Calculated properties

## VAg3 (Pm-3m), (111) surface, 9.5 Å film
GGA-PBE results
total magnetic moment per atom: 0.88 μ_B/atom

## SnGeSSe₃, Al dopant on a Ge site (AlGe) in a sheet, 16.7% Al doping
GGA-PBEsol results
remark: doubtful
work function Φ: 5.81 eV

## SnBiSbTe₄ (C2/m), ultrathin sheet, N = 2 layers
GGA-PBE results
calculated energy gap: 0.48 eV

## Fe2CoNi (Cm), (010) surface, 5.0 Å film
r2SCAN+rVV10 results
work function Φ: 4.34 eV

## zirconium molybdenum silicide ZrMoSi (Fmmm), neutral vacancy on the Mo sublattice (VMo), supercell of 24 atoms
GGA-PBE results
DOS near EF (about ±0.4 eV): 0.684 states/eV per atom

## NbSiAs, (100) film, about 10 Å thick, with Ga for the outermost As
GGA-PBEsol results
DOS near EF (about ±0.2 eV): 0.760 states/eV per atom

## magnesium cadmium zinc oxide MgCdZnO₃ (P3m1)
r²SCAN results
me*: 0.23 m₀

## ordered Ba₀.₅Ca₀.₅Ga₄ (Cmmm)
MACE-MPA-0 (machine-learned potential) results
Voigt–Reuss–Hill shear modulus: 21.02 GPa
Hill-averaged Young's modulus: 53.98 GPa
highest Γ-point phonon frequency of the simulation cell: 219.4 1/cm